Mo2V2S5Te3 (space group P3m1), neutral Mo vacancy (next to 6 S), 36-atom cell, from the pure elements by rVV10 => formation energy 4.79 eV
monoclinic B8Co2MnNi4Pt (space group Cm, monoclinic) by MACE-MPA-0 (machine-learned potential) => elastic Debye temperature 526.2 K